Computed values

crystal & symmetry & method & remark & result \\
\hline
cobalt iridium beryllium silicide CoIrBeSi & F-43m, no. 216 & DFT-r2SCAN & - & largest atomic moment 0.83 μB; magnetisation 0.00 T; size of the spin polarisation at Fermi level 0.0 %; lead of parallel spins over the best other order -52.8 meV per magnetic atom \\
LuRh2Sn intermetallic & Fm-3m, no. 225 & DFT-r2SCAN & - & largest atomic moment 0.37 μB; magnetisation 0.13 T; size of the spin polarisation at Fermi level 19 %; lead of parallel spins over the best other order 11.8 meV per magnetic atom \\
TbTl intermetallic & P4/mmm, no. 123 & DFT-r2SCAN & 4f moments left out; the magnetic order is undecided & largest atomic moment 0.16 μB; magnetisation 0.05 T; size of the spin polarisation at Fermi level 28 %; lead of parallel spins over the best other order 2 meV per magnetic atom \\
CrTeCl & P3m1, no. 156 & r2SCAN+rVV10 & the magnetic order is undecided & largest atomic moment 3.09 μB; magnetisation 0.47 T; lead of parallel spins over the best other order 1 meV per magnetic atom \\